Within ωB97M-V//r2SCAN+rVV10, the ligand transfer F* + SiBr4 → Br* + SiFBr3, which hands Br to a top Mg atom (originally bonded to 5 F) on MgF2(110) (1.58 nm² cell) (remark: not checked against measurements; the ligand ends on another atom) is found to have a reaction energy (from the separated reactants to the separated products) of -0.18 eV and a desorption energy of the gaseous product of 0.46 eV. Within rev-vdW-DF2 on r2SCAN+rVV10 geometries, one N2 molecule in GeSe with an amorphous structure (at one cell's bottleneck, in a ring of 8 Ge and 7 Se atoms, centred 2.31 Å from the nearest atom of the undisturbed glass, closest contact N to Ge 2.74 Å) (remark: not checked against measurements; a learned potential made the glass; bonds of the glass change; a lower path may be missing) is found to have a barrier to permeation (highest point of the easiest path through the glass, relative to the free gas) of 1.97 eV and a barrier to diffusion (highest point of the easiest path through the glass, relative to the lowest site) of 1.42 eV. The reaction Sn-O + H2O → Sn-OH + H-O of one molecule with one Sn-O bond in SnO2 with an amorphous structure (for cleavage of one 1.93 Å bond selected for a low transition-state energy, where the attacked Sn has 5 O neighbors and the departing O has 2 Sn neighbors, with an Sn–O–Sn angle of 128°) was studied in r2SCAN on r2SCAN+rVV10 geometries (remark: barely checked against measurements; a learned potential made the glass; probably about 0.2 eV too low, to judge by coupled cluster on molecules; the search is unsure in glasses with a metal; the attacked bond doesn't fully break), where its transition-state energy (relative to the free gas and the empty glass) equals -0.28 eV. a single Mn adatom at a close-packed step of V(110) was studied in transition-state theory on RPBE with PBEsol's prefactor (remark: the same calculation in r2SCAN+rVV10 missed its lab check on barriers; functionals disagree on its spin; the prefactor is assumed, and may be tenfold off; only a scale, as the barrier is under 3 kT), where its rate per path of descending the step by exchange (25 °C) equals 2.9e+11 s⁻¹, its rate per path of descending the step by exchange (100 °C) equals 4.3e+11 s⁻¹, its rate per path of descending the step by exchange (250 °C) equals 6.9e+11 s⁻¹ and its rate per path of descending the step by exchange (400 °C) equals 9e+11 s⁻¹. A substitutional Al impurity at the Si site complexed with a substitutional P impurity at the Si site in sinoite (Si2N2O) (charge +1, spin 1/2, about C1 symmetry, nucleus: N with 2 Si at 1.69 to 1.71 Å and 1 Al at 1.80 Å, 2.88 Å from the atom with the most spin) was studied in DD-PBE0 on HSE06 geometries, where its isotropic ¹⁴N hyperfine coupling a equals 5.59 MHz, its axial ¹⁴N hyperfine coupling b (A∥ = a + 2b) equals 2.73 MHz, its quadrupole coupling eQVzz/h of ¹⁴N equals -1.37 MHz and its net spin on the atom (in its Voronoi cell) equals 0.049 electrons. Within HSE06 hybrid DFT, Pt at a substitutional site complexed with Se at a substitutional site in Si (lowest-energy configuration for each charge state) (remark: the spin is unsure) is found to have a transition level above the valence band top at a hydrostatic volume change of -1.5% (+1/0) of 0.708 eV, a transition level above the valence band top at a hydrostatic volume change of +1.5% (+1/0) of 0.719 eV, a transition level above the valence band top at -2% biaxial strain in the (001) plane in the most favourable orientation (+1/0) of 0.551 eV, a transition level above the valence band top at +2% biaxial strain in the (001) plane in the most favourable orientation (+1/0) of 0.474 eV, a transition level above the valence band top at -1% strain under uniaxial stress along [110] in the most favourable orientation (+1/0) of 0.604 eV and a transition level above the valence band top at +1% strain under uniaxial stress along [110] in the most favourable orientation (+1/0) of 0.678 eV. the pre-reaction complex of the gas-phase protolysis BBr2NH2 + NH3 → BBr(NH2)2 + HBr (S = 0) was studied in PBE0-D3(BJ)//ωB97X-D3(BJ) (remark: not checked against measurements), where its enthalpy at 298 K relative to the separated reactants equals -49.0 kJ/mol. The recoil ejection of H2O from the surface of SiO2 α-quartz (0001) with 9.7 Q2 silanols per nm², subsequently modified by adding 4.2 HCl per nm² (7.016 eV of recoil energy imparted along the outward normal to the entire H2O moiety, attached via 1 O–Si bond with its O lying 3.30 Å beneath the topmost atom, 1.44 nm² simulation cell, 0 K, single run) was studied in r2SCAN molecular dynamics (remark: may be off, as the trajectory didn't conserve energy well), where its gain in potential energy (at 197.91 fs) equals 5.75 eV, its gain in potential energy (at 220.92 fs) equals 6.08 eV and its gain in potential energy (at 241.45 fs) equals 5.04 eV. Within r2SCAN+rVV10, a surface Al atom (bonded to 8 Al, and to W of the adsorbate; 0.1 Å below the adsorbate-free surface's top heavy atom; one of 3 alike) beside the adsorbed product of the step W(CO)5* → W(CO)4* + CO* (earlier: W(CO)6 dissociates at its bond to CO) on adsorbate-free Al (111) facet (at a coverage of 0.91/nm²) (remark: the product may have lower forms) is found to have a shortest bond length Al-Al of 2.73 Å, a longest bond length Al-Al of 2.83 Å and a bond length Al-W (to the adsorbate) of 2.67 Å. the Ir/TaN/Ir trilayer of fcc Ir(111) and N-terminated rock-salt TaN(111), 7 atomic planes thick (lowest layer named first, shared in-plane supercell holding 4:3:4 surface cells, peak strain 0.7%, angle between close-packed rows across the lower interface 30°, across the upper 30°, metal on both sides oriented alike) was studied in r2SCAN meta-GGA (remark: an idealized interface; a layer is distorted or partly rebuilt), where its interlayer spacing (between the lower Ir and the TaN) equals 2.78 Å, its shortest Ir-N distance (between the lower Ir and the TaN) equals 3.22 Å and its shortest Ir-Ta distance (between the lower Ir and the TaN) equals 2.70 Å. the Al(CH3)3Cl* + NiCl* → Al(CH3)2Cl* + Ni(CH3)Cl* step on the (10-11) surface of Ni2Al3 with Al termination was studied in harmonic transition-state theory on r2SCAN+rVV10//rev-vdW-DF2 (remark: the same calculation in rev-vdW-DF2 missed its lab check on barriers; the barrier may be far too high, as the path may not begin at the reactant's lowest pose; only an estimate, as no saddle converged), where its log10 of the forward rate constant in s⁻¹ (200 °C, per site at unit coverages) equals -1.8, its log10 of the forward rate constant in s⁻¹ (300 °C, per site at unit coverages) equals 0.3, its log10 of the forward rate constant in s⁻¹ (400 °C, per site at unit coverages) equals 1.7 and its log10 of the backward rate constant in s⁻¹ (300 °C, per site at unit coverages) equals -4.0. the elementary step CH3OH* → CH3* + OH* over Mo(110) in the presence of 2.7 preadsorbed CH2CHCH2 species per nm² (cell cross-section 1.12 nm^2) was studied in r2SCAN+rVV10//rev-vdW-DF2 (remark: the same calculation in rev-vdW-DF2 missed its lab check on clean surfaces' barriers; any barrier to entering the layer is left out; only an estimate, as no saddle converged), where its energy of the transition state relative to the gas-phase reactant equals 0.02 eV. Within r2SCAN meta-GGA, a substitutional N impurity at the O site complexed with an O-site vacancy in HfSiO4 (#141) (charge +3, C1 symmetry, atom: the defect's N, with 1 O, 1 Si and 2 Hf as neighbours) is found to have an on-site force constant (stiffest axis, with all other atoms held) of 25.8 eV/Å², an on-site force constant (middle axis, with all other atoms held) of 17.2 eV/Å² and an on-site force constant (softest axis, with all other atoms held) of 11.0 eV/Å². Within rev-vdW-DF2, Ir in place of one Nb atom 3.3 Å below the Si-terminated NbSi2(10-12) surface (remark: this method missed its lab check on pure metals) is found to have a substitution energy (Ir taken from solid Ir, Nb returned to solid Nb) of 0.71 eV and a segregation energy (from the like site 4.1 Å deep, negative if this site is favored) of -0.32 eV. Within HSE06 hybrid DFT, N on O's site next to a vacancy of Mg in MgO (Fm-3m) (charge +1, spin 1, about Cs symmetry, nucleus: N with 1 O at 1.30 Å and 1 Mg at 2.17 Å, part of the defect and with the most spin) is found to have a principal ¹⁴N hyperfine value (smallest in size) of -2.64 MHz, a principal ¹⁴N hyperfine value (middle in size) of 56.7 MHz, a principal ¹⁴N hyperfine value (largest in size) of 60.6 MHz and a core-polarization part of the isotropic ¹⁴N hyperfine coupling of -39.0 MHz. Within RPBE//rev-vdW-DF2, the reaction 7 Al(CH3CH(CH2)CH3)3(g) + ZrCl4(g) → ZrAl3(s) + 4 Al(CH3CH(CH2)CH3)2Cl(g) + 13 CH3C(CH2)CH3(g) + 13/2 H2(g) (remark: this method missed its lab check, putting depositions too far uphill) is found to have an electronic reaction energy of 4.81 eV, a reaction free energy with each gas at 1 bar (200 °C) of -8.04 eV, a reaction free energy with each gas at 1 bar (300 °C) of -10.33 eV and a reaction free energy with each gas at 1 bar (400 °C) of -12.63 eV.